{"compound": "Cu₂SeF", "space_group": "C2/m, No. 12", "method": "r²SCAN", "occupation n_3d per Cu atom": 9.6, "normalized first moment of the occupied Cu 3d projected density of states about EF [eV]": -2.04, "occupation n_4p per Se atom": 4.7, "normalized first moment of the occupied Se 4p projected density of states about EF [eV]": -3.94, "occupation n_2p per F atom": 5.7, "normalized first moment of the occupied F 2p projected density of states about EF [eV]": -5.11}
{"compound": "TaOSe", "space_group": "P2₁/c, No. 14", "method": "r²SCAN+rVV10", "occupation n_5d per Ta atom": 3.1, "normalized first moment of the occupied Ta 5d projected density of states about the VBM [eV]": -3.75, "occupation n_2p per O atom": 4.8, "normalized first moment of the occupied O 2p projected density of states about the VBM [eV]": -5.63, "occupation n_4p per Se atom": 4.3, "normalized first moment of the occupied Se 4p projected density of states about the VBM [eV]": -3.06}
{"compound": "Ba₇In(BO₃)₆", "space_group": "R-3, No. 148", "method": "r²SCAN", "occupation n_2p per B atom": 1.1, "normalized first moment of the occupied B 2p projected density of states about EF [eV]": -3.88, "occupation n_2p per O atom": 5.1, "normalized first moment of the occupied O 2p projected density of states about EF [eV]": -2.34}
{"compound": "RbBaCrO4", "space_group": "Pnma", "method": "r²SCAN+U", "occupation n_4p per Rb atom": 6.0, "normalized first moment of the occupied Rb 4p projected density of states about the VBM [eV]": -11.25, "occupation n_5p per Ba atom": 5.9, "normalized first moment of the occupied Ba 5p projected density of states about the VBM [eV]": -12.57, "occupation n_3d per Cr atom": 4.0, "normalized first moment of the occupied Cr 3d projected density of states about the VBM [eV]": -5.14}